Computed values

When a surface Si atom (bonded to 4 Ni and Si, and to C of the adsorbate; 0.1 Å above the adsorbate-free surface's top heavy atom) beside reacted CF3COOH (split into OH (on Si) and C2F3O (on Ni and Si)) on pristine (010) facet of Pnma NiSi (smallest lattice constant b) (coverage 0.89 per nm²) is calculated with r2SCAN ΔSCF on r2SCAN+rVV10 geometries (remark: its lab check passed, but had no case like this; the thin slab distorts; the surface is metastable, as it has a lower form; other products may be lower), the Si 2p3/2 core-electron binding energy (CEBE) from EF on a scale anchored to one measured line is 99.10 eV, the EB(Si 2p3/2) − EB(substrate Si 2p3/2) is -0.46 eV, the initial-state contribution to the substrate-referenced silicon 2p3/2 binding-energy shift is -0.48 eV and the ΔBE_final(Si 2p3/2) vs. substrate peak is 0.02 eV.